First-principles data

crystal & symmetry & system & method & remark & result \\
\hline
Cu3AgIn4Te8 & Cm & - & DFT-r2SCAN & - & V/N 31.4 Å³ per atom \\
NaHgPO4 & Cmcm & S substituting for O (site 2 of 2), 1 in 16 & r²SCANh & - & calculated widest band gap in the vicinity of the Fermi level 2.056 eV; calculated energy separation between the highest filled and lowest empty states 2.056 eV \\
LaIrGa3 & I4mm & (100) surface, 4.3 Å film & SCAN+rVV10 & doubtful: it includes the strain energy of another functional's geometry & surface formation energy 1.39 J/m² \\
tetragonal LaScPd$_{2}$ & P4/mmm & neutral palladium-on-scandium antisite defect, 32-atom supercell, referenced to the pure elements & DFT-PBEsol & - & E$_{form}$ 0.95 eV \\
tetragonal MgAg$_{2}$SnTe$_{4}$ & I$\bar{4}$ & silicon substituting for tin, 1 out of 5 & HISS & - & calculated widest band gap in the vicinity of the Fermi level 1.654 eV; calculated energy separation between the highest filled and lowest empty states 1.654 eV \\
ScIr2NiB & P4/mmm & neutral Sc vacancy, 30-atom cell & DFT-r2SCAN & - & average displacement of first-nearest-neighbor atoms away from the defect site 0.011 Å; greatest distance moved by any host atom 0.041 Å \\
tetragonal V$_{2}$Ir$_{3}$Zn & P4/mmm & aluminum substituting for zinc, 1 out of 4 & MS0 & doubtful: it includes the strain energy of another functional's geometry & substitution energy E$_{sub}$ -1.50 eV \\
monoclinic Co$_{4}$NiPtAl$_{6}$ & C2/m & - & DFT-PBEsol & - & bulk elastic modulus 187 GPa \\
hexagonal Pd$_{3}$Ni$_{7}$ & P$\bar{6}$m2 & - & EAM (force field) & - & bulk elastic modulus 137 GPa \\
Eu2Zn4SiGe3 & Amm2 & - & DFT-HSE06 & - & calculated electronic band gap 0.00 eV \\
cubic Cs$_{2}$TaI$_{6}$ & Fm$\bar{3}$m & selenium substituting for iodine, 1 out of 24 & DFT-r2SCAN & - & length of lattice vector a 11.64 Å; mean dopant–nearest-neighbour distance 2.317 Å; change in cell volume per atom -0.452 % \\
PrFe2Si2 & I4/mmm & - & DFT-PBEsol & - & density of states within about 0.2 eV of the Fermi energy 1.288 states/eV per atom; spin polarization ratio near the Fermi energy 53.41 %; max. atomic spin moment m$_{s}$ 1.841 Bohr magnetons \\
Ba2Ni2Si3Ge & Pm & - & DFT-r2SCAN & doubtful: the reference from which the result counts may be unsound & energy of mixing ΔE$_{mix}$ (reference states: BaNiGe$_{2}$ and BaNiSi$_{2}$, both in space group Cmcm) -10.95 meV/atom \\
hexagonal HfIrIn (10$\bar{1}$0) & P$\bar{6}$2m & thickness t = 22.1 Å & vdW-DF3-opt1 & - & electron work function 4.43 eV \\
trigonal Ba$_{3}$Se$_{2}$Po & P$\bar{3}$m1 & - & HSE06+SOC & - & calculated widest band gap in the vicinity of the Fermi level 1.534 eV; calculated energy separation between the highest filled and lowest empty states 1.534 eV \\
monoclinic Ga$_{2}$B$_{3}$N$_{5}$ & Cm & neutral vacant gallium site (site 2 of 2), 30-site supercell & DFT-r2SCAN & - & average displacement of first-nearest-neighbor atoms away from the defect site 0.046 Å; greatest distance moved by any host atom 0.168 Å \\
monoclinic HfSn$_{3}$S$_{7}$Se & Cm & antimony substituting for sulfur (site 5 of 7), 1 out of 14 & DFT-PBEsol & doubtful: it includes the strain energy of another functional's geometry & substitution energy E$_{sub}$ 1.29 eV \\
SrCoRuGe2 & I-4m2 & - & DFT (LDA) & doubtful: it includes the strain energy of another functional's geometry & formation energy from the elements -0.50 eV atom⁻¹ \\
beta-HfMo2O8 & C2/c & W substituting for Mo, 1 in 8 & AM05 & doubtful: it includes the strain energy of another functional's geometry & substitution energy E$_{sub}$ -0.63 eV \\
monoclinic Hf$_{3}$MoC$_{2}$N$_{2}$ & C2 & - & DFT-r2SCAN & - & calculated electronic band gap 0.00 eV \\
BaPb2Zr3O9 & C2 & - & DFT-PBEsol & - & V/N 14.6 Å³ per atom \\
cubic Ti$_{6}$IrPd & Pm$\bar{3}$ & silver substituting for iridium, 1 out of 4 & optB88-vdW & doubtful: it includes the strain energy of another functional's geometry & substitution energy E$_{sub}$ 2.24 eV \\
hexagonal Ba$_{3}$Sr$_{2}$CaO$_{6}$ & P$\bar{6}$2m & - & DFT-PBEsol & - & direction-averaged hole mass m$_{h}$ (harmonic mean) 0.865 m0; energy of mixing ΔE$_{mix}$ (reference states: BaSrO$_{2}$ and BaCaO$_{2}$, both in space group P$\bar{6}$m2) 3.092 meV/atom \\
monoclinic AsSe$_{2}$ & C2/m & sheet, 5-layer & DFT (LDA) & - & calculated minimum direct energy gap 0.921 eV \\